{"formula": "Rb2PbCl4", "sg": "I4/mmm", "xc": "r2SCAN+rVV10", "Pb-s weight at the VB edge [%]": 31}
{"formula": "Pb3Cd4Te2I10", "sg": "P-3m1", "xc": "r2SCAN+rVV10", "Pb-s weight at the VB edge [%]": 22}
{"formula": "lead(II) fluoride (PbF2)", "sg": "Fm-3m", "xc": "GGA-PBE", "Pb-s weight at the VB edge [%]": 30}
{"formula": "lead hexafluorosilicate (PbSiF6)", "sg": "Fm-3m", "xc": "r2SCAN meta-GGA", "Pb-s weight at the VB edge [%]": 39}
{"formula": "orthorhombic CsPbBr3", "sg": "Pnma", "xc": "r2SCAN+rVV10", "Pb-s weight at the VB edge [%]": 16}
{"formula": "PbGeF6", "sg": "R-3m", "xc": "GGA-PBE", "Pb-s weight at the VB edge [%]": 6}